compound	symmetry	case	functional	remark	result
PbK₂P₃	R3̄m	-	PET-OMat-S (machine-learned potential)	-	formation energy 0.03 eV/atom
ordered In₀.₇₅Ga₀.₂₅Sb	Pm	-	GGA-PBEsol	-	mean distance from Sb to its 4 nearest neighbours 2.780 Å
AlFeBi₂O₆	R3	point defect Pb_{Bi} (site 2 of 2), substitution level 1/6	PBE+U	-	net spin moment of the cell 14 μB; largest spin moment on one atom 3.855 μB
fluorite-type CoSi₂	-	neutral point defect Co_{Si}, Co-rich environment, 24 atoms per supercell	r²SCAN	doubtful	formation energy 0.48 eV
ordered WTe₁.₅S₀.₅	-	freestanding sheet	HSE	-	electron affinity 3.63 eV
WMoS3Se	Cm	-	PBE+D3(BJ)	-	lattice constant a 25.20 Å; lattice constant b 3.183 Å; lattice constant c 5.509 Å; density 7.005 g/cm³; mean distance to the nearest neighbour 2.422 Å; β of the conventional cell 102.5 °
CsNaH2O2	Pm	neutral Na vacancy, 48-atom cell, from the pure elements	MS2	doubtful: it includes the strain energy of another functional's geometry	formation energy 3.12 eV
Si₃CGe₂	P3m1	-	LDA	-	lattice constant a 3.614 Å; lattice constant c 9.044 Å; density 3.921 g/cm³; mean distance to the nearest neighbour 2.136 Å; shortest distance between two atoms 1.891 Å
CuK₅Sb₂	R3̄m	point defect Sn_{Sb}, (0001) biaxial strain ε∥ = +1.2% (ordered-cell indexing), 1 of 8 sublattice sites	PET-OMat-S (machine-learned potential)	-	substitution energy 1.33 eV
monoclinic Ga₂Se₃	-	neutral point defect Hᵢ, 30-atom host supercell	GGA-PBE	-	largest shift of a host atom 0.191 Å
thortveitite-type Mn₂P₂O₇	-	-	GGA-PBEsol	not the ground state	magnetic moment 0.91 μB/atom
Al₃CuHf₂	Cm	-	GGA-PBEsol	-	lattice constant a 9.707 Å; lattice constant b 4.289 Å; lattice constant c 6.217 Å
In3Al2GaN6	P31m	-	PET-OMat-S (machine-learned potential)	-	shear modulus (Hill average) 78.13 GPa; Young's modulus (Hill average) 198.4 GPa; highest zone-centre vibration of the computed cell 684.4 cm⁻¹; energy of mixing from InGaN2 and InAlN2 in the P3m1 structure -1.476 meV/atom; Poisson's ratio (Hill average) 0.270; Vickers hardness (empirical estimate) 11.80 GPa
B2 CoTi	Pm-3m	(110) surface, 4.2 Å film	EAM (force field)	-	surface energy 1.72 J/m2
Ga₂BP₃	Pm	-	GGA-PBE	-	volume 17.5 Å³/atom
AlInSc₂N₄	Pmm2	-	r²SCAN	-	lattice constant a 3.147 Å; lattice constant b 4.496 Å; lattice constant c 6.255 Å; density 5.400 g/cm³; mean distance to the nearest neighbour 2.175 Å; mean distance from Al to its 6 nearest neighbours 2.175 Å